LaCeCu2O2Te2 (P4mm)
functional: r2SCAN shifted to the HSE06 gap
calculated onset energy in excess of the band gap E_g: 0.02 eV
direct optical absorption onset E_onset at 10 μm⁻¹: 3.52 eV
α at 589 nm (direct transitions only): 0.00 per μm
η_max of an ideal 0.5 μm thick solar cell (direct transitions only): 12.8 %

Mn2PuO6 (Pnnm)
functional: r2SCAN+U shifted to the HSE06 gap
calculated onset energy in excess of the band gap E_g: 0.00 eV
direct optical absorption onset E_onset at 10 μm⁻¹: 1.30 eV
α at 589 nm (direct transitions only): 15 per μm
η_max of an ideal 0.5 μm thick solar cell (direct transitions only): 32.9 %